Calculations on the elementary step CHCCHC_ad → 2 CHC_ad on Ru(0001) with an O precoverage of 3.9 × 10¹⁴ atoms/cm² (1.02 nm² cell) with r2SCAN+rVV10//rev-vdW-DF2 (remark: not checked against measurements) yield an energy of reaction with all species adsorbed separately of 0.45 eV. With optB88-vdW//rev-vdW-DF2, we obtain for the reaction MoO((CH3)3CN)* → Mo((CH3)3CN)* + O* on Mo(321) (remark: this method puts whole depositions too far uphill) an energy of reaction with all species adsorbed separately of 0.11 eV.